DFT results

Calculations on TaMo₆ in Fmmm with EAM (force field) yield a compression modulus of 254 GPa. Calculations on Al₄SbAs₃ in P4̄3m with PET-OMAD-S+D3(BJ) (machine-learned potential) yield a compression modulus of 67 GPa. Calculations on Fe₂CoNi in P4/mmm with EAM (force field) (remark: doubtful: it relaxed to a cell whose proportions differ from the given one's by over 8%) yield a compression modulus of 157 GPa. Calculations on SmCe in P4/mmm with PET-OMat-S (machine-learned potential) yield a compression modulus of 29 GPa. With PET-OMat-S (machine-learned potential), we obtain for TiAgAl₂ in P4/mmm a compression modulus of 105 GPa. With PET-MAD-S 1.6 (machine-learned potential), we obtain for Cs₂IBr in P4/mmm a compression modulus of 13 GPa. With PET-OMAD-S (machine-learned potential), we obtain for W₂TiRuO₈ in Pm a compression modulus of 233 GPa. Calculations on Hg3Bi2 in P-3m1 with PET-OMAD-S (machine-learned potential) (remark: doubtful: it relaxed to a cell whose proportions differ from the given one's by over 8%) yield a compression modulus of 33 GPa. With r2SCAN, we obtain for CsKMgTe₂ in P4̄m2 a compression modulus of 21 GPa. Calculations on SnSi3 in P-4m2 with GFN1-xTB (tight binding) yield a compression modulus of 80 GPa. In experiments on WO3 (P21/c), the bulk modulus is 27 GPa. Calculations on ReO3-type WO₃ with PBE yield a compression modulus of 234 GPa. Calculations on LiYSi₂O₆ in P4/mmm (at p = 4 GPa) with PET-OMat-S (machine-learned potential) yield a compression modulus of 243 GPa. With PET-OMat-S (machine-learned potential), we obtain for Ba₂InNbO₆ in P4/mmm a compression modulus of 130 GPa. Calculations on HfTiNbN₃ in P3m1 with PET-MAD-S 1.6 (machine-learned potential) yield a compression modulus of 229 GPa. Calculations on MgCd2S2Se in P3m1 with PBEsol yield a compression modulus of 56 GPa. With PBE, we obtain for antiperovskite Sc₃InC in Pm3̄m a compression modulus of 98 GPa. With PET-OMAD-S (machine-learned potential), we obtain for In₂PSb in P4̄m2 (P4̄m2-ordered, unlike-pair fraction 50%) a compression modulus of 51 GPa. Calculations on HfTaCSi in R3m with MACE-MPA-0 (machine-learned potential) yield a compression modulus of 154 GPa. With MACE-MPA-0 (machine-learned potential), we obtain for Ti2Ta2Si3Ge in Pmm2 a compression modulus of 136 GPa. With PBEsol, we obtain for MgIn₃ in Pm3̄m (cell parameters taken from NaIn₃) a compression modulus of 40 GPa. With PBE, we obtain for cubic SrMoO₃ a compression modulus of 184 GPa. With MACE-MPA-0 (machine-learned potential), we obtain for Ta₃Pt₃Ge₂Si in P6̄ a compression modulus of 224 GPa. Calculations on L12 NaPb₃ with PBEsol yield a compression modulus of 39 GPa. Calculations on Hf4AuMgAl6 in C2/m with MACE-MPA-0 (machine-learned potential) yield a compression modulus of 134 GPa. With PET-OMat-S (machine-learned potential), we obtain for Cs₂MoCl₃Br₃ in R3m a compression modulus of 9 GPa. Calculations on La2VAlO6 in P4/mmm with SevenNet-0 (machine-learned potential) yield a compression modulus of 167 GPa. Calculations on HfZrMo₂N₄ in Pmm2 with SevenNet-0 (machine-learned potential) yield a compression modulus of 301 GPa. Calculations on AlC2N in P2221 with SevenNet-0 (machine-learned potential) yield a compression modulus of 277 GPa. Calculations on Al₅N₄As in I4̄ with r2SCAN yield a compression modulus of 167 GPa. With r2SCAN+rVV10, we obtain for MoSeTe in R3m a compression modulus of 45 GPa. Calculations on InAl₂P₃ in P3m1 with GFN1-xTB (tight binding) yield a compression modulus of 69 GPa. Calculations on Ag5Cl4Br in I4/mmm with PBEsol yield a compression modulus of 55 GPa.